Calculated properties

## β-Si3N4 (P63/m), C on Si's site next to Ge on Si's site, net spin 0 μB at charge -2 and 1 μB at charge -3, in a metastable form at charge -2
HSE06 results
remark: one charge is never the lowest (negative U); one vibration describes it poorly; such barriers missed their lab check, and real ones can be far lower
classical electron capture barrier at charge -2 from the configuration coordinate diagram: 0.93 eV

## wurtzite gallium nitride (P63mc, No. 186), Ge_Ga–V_Ga center, μ_tot(q = -1) = 1 μB, μ_tot(q = -2) = 0 μB
HSE06 results
remark: such barriers missed their lab check, and real ones can be far lower
classical electron capture barrier at charge -1 from the configuration coordinate diagram: 0.15 eV
Marcus barrier for electron capture in charge state -1: 0.21 eV
Marcus activation energy for hole capture by the defect in charge state -2: 0.67 eV

## α-alumina, Ta_Al, μ_tot(q = +1) = 1 μB, μ_tot(q = 0) = 2 μB
HSE06 results
remark: such barriers missed their lab check, and real ones can be far lower
classical electron capture barrier at charge +1 from the configuration coordinate diagram: 0.44 eV
Marcus barrier for electron capture in charge state +1: 0.43 eV

## 4H-SiC (P63mc), C on Si's site next to a vacancy of Si, on the hexagonal site of Si and the hexagonal site of Si, net spin 1 μB at charge +1 and 0 μB at charge 0
DD-r2SCAN results
remark: the same atoms are lower as another defect; may be a broken-symmetry spin state; the spin is unsure; such barriers missed their lab check, and real ones can be far lower
classical barrier for hole capture at charge state 0 (configuration-coordinate diagram): 0.00 eV

## beta-gallium oxide (C2/m, No. 12), Sn_Ga–V_O center, mean bond lengths 1.84 Å to the 4 O neighbours of the Ga site and 1.91 Å to the 3 Ga neighbours of the O site, net magnetization 1 μB at charge +2 and 0 μB at charge +1, metastable configuration of charge +2
r²SCAN results
remark: one charge is never the lowest (negative U); the pair isn't bound at some charges; the host also self-traps holes; such barriers missed their lab check, and real ones can be far lower
classical barrier for hole capture at charge state +1 (configuration-coordinate diagram): 0.07 eV
Marcus activation energy for hole capture by the defect in charge state +1: 0.07 eV

## bixbyite In2O3 (Ia-3), N on O's site next to a vacancy of O, net spin 1 μB at charge +2 and 0 μB at charge +1, in a metastable form at charge +1
r²SCAN results
remark: one charge is never the lowest (negative U); the host also self-traps holes; such barriers missed their lab check, and real ones can be far lower
classical barrier for hole capture at charge state +1 (configuration-coordinate diagram): 0.02 eV
Marcus activation energy for hole capture by the defect in charge state +1: 0.02 eV

## baddeleyite-type hafnium oxide, V_O–H_i center, O sublattice position coordinated by 4 Hf atoms, mean separation 2.20 Å, total spin magnetization 1 μB (charge state 0), 0 μB (charge state -1), metastable state of the 0 defect
HSE06 results
remark: one charge is never the lowest (negative U); one vibration describes it poorly; such barriers missed their lab check, and real ones can be far lower
classical electron capture barrier at charge 0 from the configuration coordinate diagram: 0.05 eV
Marcus barrier for electron capture in charge state 0: 0.04 eV

## zinc-blende gallium arsenide (F-43m, No. 216), Se_As–V_As center, net magnetization 1 μB (q = -1), 0 μB (q = -2), metastable geometry for q = -1
HISS results
remark: one charge is never the lowest (negative U); the same atoms are lower as another defect; it has rearranged away from the named sites; such barriers missed their lab check, and real ones can be far lower
classical electron capture barrier at charge -1 from the configuration coordinate diagram: 0.33 eV
Marcus barrier for electron capture in charge state -1: 0.77 eV

## hexagonal lanthanum oxide, C_O, net magnetization 0 μB (q = +4), 1 μB (q = +3), metastable geometry for q = +4
DD-r2SCAN results
remark: one charge is never the lowest (negative U); from an extrapolated curve; such barriers missed their lab check, and real ones can be far lower
classical electron capture barrier at charge +4 from the configuration coordinate diagram: 0.64 eV

## rutile tin dioxide (P42/mnm, No. 136), vanadium replacing Sn, μ_tot(q = +2) = 1 μB, μ_tot(q = +1) = 0 μB
DD-r2SCAN results
remark: such barriers missed their lab check, and real ones can be far lower
classical electron capture barrier at charge +2 from the configuration coordinate diagram: 0.89 eV

## rutile titanium dioxide (P42/mnm, No. 136), Ru_Ti, net magnetization 3 μB (q = +1), 2 μB (q = 0), metastable geometry for q = +1
HSE06 results
remark: depends on the cell's size; from an extrapolated curve; such barriers missed their lab check, and real ones can be far lower
classical electron capture barrier at charge +1 from the configuration coordinate diagram: 0.30 eV

## monoclinic zirconia, O_i, μ_tot(q = -1) = 1 μB, μ_tot(q = -2) = 0 μB
HSE06 results
remark: one charge is never the lowest (negative U); the host also self-traps holes; from an extrapolated curve; such barriers missed their lab check, and real ones can be far lower
classical barrier for hole capture at charge state -2 (configuration-coordinate diagram): 0.07 eV

## hexagonal germanium dioxide, S_O, μ_tot(q = +1) = 1 μB, μ_tot(q = 0) = 0 μB
HISS results
remark: the same atoms are lower as another defect; such barriers missed their lab check, and real ones can be far lower
classical barrier for hole capture at charge state 0 (configuration-coordinate diagram): 0.38 eV
Marcus activation energy for hole capture by the defect in charge state 0: 0.30 eV

## IGZO (InGaZnO4) (P2/m, No. 10), N_O–H_i center, ordered-cation cell, O site, neighbours 2 Ga + 2 Zn, d_avg = 2.03 Å, M = 1 μB (q = +3), M = 0 μB (q = +2), metastable at q = +2
HSE06 results
remark: one charge is never the lowest (negative U); the pair isn't bound at some charges; such barriers missed their lab check, and real ones can be far lower
classical electron capture barrier at charge +3 from the configuration coordinate diagram: 0.05 eV
Marcus barrier for electron capture in charge state +3: 0.08 eV
classical barrier for hole capture at charge state +2 (configuration-coordinate diagram): 0.03 eV
Marcus activation energy for hole capture by the defect in charge state +2: 0.04 eV

## HZO (HfZrO4) (Pc, No. 7), Sc_Hf–V_O center, O site, 2 Hf + 1 Zr neighbours at a mean 2.11 Å, net moment 1 μB at charge -2 and 0 μB at charge -3, metastable form at charge -2
HSE06 results
remark: the pair isn't bound at some charges; such barriers missed their lab check, and real ones can be far lower
classical electron capture barrier at charge -2 from the configuration coordinate diagram: 0.08 eV
Marcus barrier for electron capture in charge state -2: 0.04 eV

## α-quartz silica (P3221, No. 154), V_Si–H_i center, μ_tot(q = +1) = 2 μB, μ_tot(q = 0) = 1 μB
HSE06 results
remark: one vibration describes it poorly; such barriers missed their lab check, and real ones can be far lower
classical electron capture barrier at charge +1 from the configuration coordinate diagram: 0.83 eV

## cubic yttrium oxide, Fe_Y, 6-coordinate Y site, mean Y–O bond length 2.28 Å, spin-only moments 4 μB (charge +1) and 5 μB (charge 0)
HISS results
remark: the host also self-traps holes; such barriers missed their lab check, and real ones can be far lower
classical barrier for hole capture at charge state 0 (configuration-coordinate diagram): 0.00 eV
Marcus activation energy for hole capture by the defect in charge state 0: 0.01 eV

## silicon-I, Au_Si–Se_Si center, μ_tot(q = +1) = 2 μB, μ_tot(q = 0) = 1 μB
r²SCAN results
remark: the spin is unsure; the carrier changes its orbital on the way; from an extrapolated curve; such barriers missed their lab check, and real ones can be far lower
classical electron capture barrier at charge +1 from the configuration coordinate diagram: 0.20 eV
classical barrier for hole capture at charge state 0 (configuration-coordinate diagram): 0.06 eV

## wurtzite aluminum nitride (P63mc, No. 186), Ir_Al, μ_tot(q = 0) = 2 μB, μ_tot(q = -1) = 3 μB
HISS results
remark: from an extrapolated curve; such barriers missed their lab check, and real ones can be far lower
classical barrier for hole capture at charge state -1 (configuration-coordinate diagram): 2.04 eV

## cubic diamond (carbon), Li_C, μ_tot(q = +1) = 2 μB, μ_tot(q = 0) = 3 μB
r²SCAN results
remark: the spin is unsure; such barriers missed their lab check, and real ones can be far lower
classical barrier for hole capture at charge state 0 (configuration-coordinate diagram): 0.36 eV
Marcus activation energy for hole capture by the defect in charge state 0: 0.05 eV

## hafnium silicate (HfSiO4) (I41/amd, No. 141), Sn_Hf, μ_tot(q = -1) = 1 μB, μ_tot(q = -2) = 0 μB
HISS results
remark: one charge is never the lowest (negative U); such barriers missed their lab check, and real ones can be far lower
classical electron capture barrier at charge -1 from the configuration coordinate diagram: 0.18 eV
Marcus barrier for electron capture in charge state -1: 0.18 eV

## rhombohedral lanthanum aluminate, Sc_Al, μ_tot(q = +1) = 1 μB, μ_tot(q = 0) = 0 μB
HSE06 results
remark: such barriers missed their lab check, and real ones can be far lower
classical electron capture barrier at charge +1 from the configuration coordinate diagram: 2.41 eV